Computed values

subsurface carbon occupying an interstitial position in Mo(100), 1.3 C/nm², most stable site at depth ≤ 2.15 Å by rev-vdW-DF2 (remark: this method missed its lab check on pure metals) → energy change on absorbing C from CH4(g) and releasing 2 H2(g) (negative if energetically favourable) 1.41 eV, relative energy vs. surface C 1.67 eV
subsurface oxygen occupying an interstitial position in Ru(10-11), energetically most favourable site 2.15–4.3 Å into the slab, at 1.5 O atoms per square nanometre by BEEF-vdW on rescaled rev-vdW-DF2 geometries (remark: the same calculation in rev-vdW-DF2 missed its lab check on pure metals) → E_abs (O reference: H2O(g) − H2(g), exothermic if < 0) 3.55 eV, relative energy vs. surface O 4.02 eV